Simulation summary

MoV<sub>2</sub>S<sub>6</sub> (R-3, #148), +1.6% uniaxial strain along [11-20]
functional: rVV10
lowest optical phonon at the zone centre (negative if imaginary): -56.59 cm⁻¹